DFT results

- In3Ga3N4As2 in P3m1, +1.5% uniaxial strain along [0001]: GGA-PBEsol theoretical band gap 0.00 eV